Computed values

MFM capacitor at V = 0 (film: Pca21 Hf₀.₅Zr₀.₅O₂ (001), both electrodes: W (110)), 10 cation layers thick, ordered alloy, bcc W strained to match the film, abrupt interfaces, single domain, polarization referenced to cubic fluorite by PBEsol with a finer k-mesh on r2SCAN+rVV10 geometries (remark: the same calculation in r2SCAN+rVV10 missed its lab check; includes any change in the interface's bonding) → change in electron Schottky barrier height on polarization reversal (P away from minus toward the electrode) -0.32 eV